DFT results

compound  symmetry  theory  remark  energy of mixing from CsRbGa2O4 and CsRbIn2O4 in the I-4 structure [meV/atom]
ordered Cs$_{0.5}$Rb$_{0.5}$In$_{0.5}$Ga$_{0.5}$O$_{2}$  I$\bar{4}$  r2SCANh  doubtful: it includes the strain energy of another functional's geometry  6.167